Computed values

Formula  System  Functional  Remark  Adsorption energy (negative if bound) [eV]
Ru(CO)4 adsorbed on Ru/Si-terminated CsCl-type RuSi(110) precovered with 16.5 Ru per nm²  periodic surface cell of 0.97 square nanometres  rev-vdW-DF2  this method missed its lab check on clean surfaces; the program warned about an electronic state; an adsorbed state may be short-lived; it may split as it lands  -5.41